{"compound": "TaMo3Se2S4Te2", "space_group": "Cm", "method": "vdW-DF3-opt1", "remark": "doubtful: it includes the strain energy of another functional's geometry", "E_form [eV per atom]": -0.8}
{"compound": "NiRh₂Mg", "space_group": "I-4m2, No. 119", "system": "neutral Mg_{Rh} (site 1 of 2), 32-atom cell", "method": "r2SCAN meta-GGA", "avg. 1NN radial relaxation around the defect (+ outward, − inward) [angstrom]": 0.048, "largest atomic shift in the host crystal [angstrom]": 0.070}